Calculated properties

At the r²SCAN level, a neutral titanium-site vacancy in γ-CuTi-type TiAg (under titanium-rich conditions) (remark: ends as Ag on Ti's site beside a vacancy of Ag) shows a formation enthalpy of 2.22 eV.

According to r²SCAN, the 193Ir Mössbauer spectrum of YRuIrGa2 (I-4m2) has a quadrupole splitting (QS) at the Ir site of 4.12 mm/s, a principal EFG component V_zz at the Ir site of 26.7 ×10²¹ V/m² and an electric field gradient asymmetry η at the iridium nucleus of 0.00.

At the r2SCAN+U level, triclinic NaV4O10 (P-1, triclinic) shows a hole mass m_h at 4° off the b-axis of 5.5 m_0 and a valence-band hole effective mass at an angle of 11° to the reciprocal axis a* of 13 m_0.

At the r2SCAN with HSE06 band edges level, the aluminum self-interstitial in rhombohedral K2LiAlH6 (R-3m, rhombohedral) (equilibrated with the crystal's decomposition phases) shows a defect formation energy of the +3 charge state for E_F at the valence band edge of -2.84 eV and a defect formation energy of the +2 charge state for E_F at the valence band edge of -0.45 eV.

At the r2SCAN + SOC level, CoNiSi (Pnma) shows a magnetic anisotropy constant K of 0.54 MJ/m³ and a MAE of 0.11 meV per magnetic atom.

At the r²SCAN level, monoclinic PbNb5Se8 (C2/m, monoclinic) shows a Curie-Weiss temperature θ_CW of 7.5 K.

At the r²SCAN level, triclinic Dy2Zn(SO4)2(TeO3)2 (P-1, triclinic) (T = 300 K) shows a single-grain lattice thermal conductivity κ_l (a axis, 100 nm grain) of 2.1 W m⁻¹ K⁻¹, a b-axis κ_ph within one 100 nm crystallite of 1.4 W m⁻¹ K⁻¹ and a lattice thermal conductivity κ_L of an individual 100 nm crystallite along the c axis of 1.4 W m⁻¹ K⁻¹.

At the r2SCAN + SOC level, tetragonal Fe3CoAl4 (P4/mmm, tetragonal) shows a magnetic anisotropy constant K of -0.34 MJ/m³ and a MAE of -0.052 meV per magnetic atom.

According to HSE06, Ge vacancy in Ti3GeO8 (C222) (remark: further charges may be stable) has an ε(+2/+1) − E_v of 0.65 eV and an E_c − ε(+2/+1) of 3.32 eV.

According to r²SCAN, tetragonal Fe5As4 (I4/m, tetragonal) has a spin-wave stiffness constant D of 312 meV Å² and an exchange constant A of 11 pJ/m.

At the r2SCAN+rVV10 with HSE06 band edges level, Ta2AlC(0001) [P6_3/mmc] deposited on MgIn2S4(100) [Fd-3m] (remark: this method failed a lab check: a barrier's change between two metals on one substrate) shows an electron Schottky barrier of -0.06 eV and a hole Schottky barrier of 2.79 eV.

According to r2SCAN + SOC, Ti2Mn (I4/mmm) has a local orbital moment on Ti for spin quantisation along the c axis of -0.010 μ_B, a local orbital moment on Mn for spin quantisation along the c axis of 0.008 μ_B, an orbital magnetic moment of titanium with spins along the a axis of -0.012 μ_B and an orbital magnetic moment of manganese with spins along the a axis of 0.010 μ_B.

At the r2SCAN+rVV10 level, Rb6Cl5 (C2/m) shows an enthalpy of formation of -2.04 eV per atom.

According to r²SCAN, 193Ir Mössbauer spectroscopy of orthorhombic La5IrAg2 (Pbam, orthorhombic) has a quadrupole splitting (QS) at the Ir site of 7.33 mm/s, a principal EFG component V_zz at the Ir site of 47.5 ×10²¹ V/m² and an electric field gradient asymmetry η at the iridium nucleus of 0.01.

According to HSE06 + SOC, conduction electrons in rhombohedral LaSc(BO3)2 (R-3, rhombohedral) has a thermopower at 600 K for a doping level of 1e+18 cm⁻³ of -740 μV K⁻¹, a thermopower at 600 K for a doping level of 1e+19 cm⁻³ of -542 μV K⁻¹, a thermopower at 600 K for a doping level of 1e+20 cm⁻³ of -345 μV K⁻¹ and a thermopower at 600 K for a doping level of 1e+21 cm⁻³ of -157 μV K⁻¹.

Experimentally, PtAs2 (Pa-3) has a band gap of 0.8 eV (thermal gap). According to G0W0 from r2SCAN, PtAs2 (Pa-3) (on the r2SCAN structure) has a calculated band gap of 0.48 eV.

At the r²SCAN level, SrCuGe2 (Cmcm) shows a shear modulus of 35.3 GPa, an elastic modulus (E) of 90.1 GPa, a transverse contraction ratio of 0.28, an elastic anisotropy index Aᵁ of 0.60, a bulk/shear modulus ratio of 1.89 and a longitudinal sound velocity of 4.37 km/s.

According to HSE06 + SOC, tetragonal chalcocite (copper(I) sulfide) has a ratio of a-axis electrical conductivity to relaxation time at 900 K without doping of 0.00027 ×10¹⁸ per Ω m s and an intrinsic c-axis conductivity normalised by the relaxation time τ at 900 K of 0.00027 ×10¹⁸ per Ω m s.

At the HSE06 + SOC level, orthorhombic bismuth selenoiodide (BiSeI) (Pnma, orthorhombic) shows a thermopower S (undoped, T = 600 K) of -404 μV K⁻¹.

According to r²SCAN, monoclinic Cu2CdGeSe3S (Cm, monoclinic) has an RMS atomic displacement (Cu, a axis, 298 K) of 0.136 Å, a b-axis RMS displacement of Cu at 298 K of 0.131 Å, a u_rms of Cu along c at 298 K of 0.136 Å, an RMS atomic displacement (Cd, a axis, 298 K) of 0.124 Å, a b-axis RMS displacement of Cd at 298 K of 0.124 Å and a u_rms of Cd along c at 298 K of 0.133 Å.

According to r2SCAN + SOC, tetragonal Ti4MoCo5 (P4/mmm, tetragonal) has an orbital magnetic moment of molybdenum with spins along the a axis of -0.009 μ_B.

At the r²SCAN level, hexagonal Sr4Nb2O9 (P6_3/m, hexagonal) shows a hole polaron coupling constant (Froehlich alpha) of 8.39.

According to HSE06 + SOC, tetragonal SnSiSe4 (P-42c, tetragonal) has a Seebeck coefficient at zero doping and 600 K with 1/τ(E) ∝ DOS(E) of -969 μV K⁻¹.

At the r2SCAN+rVV10 with HSE06 band edges level, substitutional sulfur on the nitrogen site in monoclinic C9H7AgN2 (P2_1, monoclinic) (2a site (0.02, 0.51, 0.29), in equilibrium with the host's decomposition products) shows a defect formation energy of the +1 charge state for E_F at the valence band edge of 0.28 eV.